Calculated properties

Ruddlesden-Popper Sr3Mo2O7 [I4/mmm]
functional: r2SCAN+rVV10
formation enthalpy: -2.76 eV/atom

Pb9Ti5O28 [Cmmm, No. 65]
functional: r2SCAN+U+rVV10
formation enthalpy: -1.83 eV/atom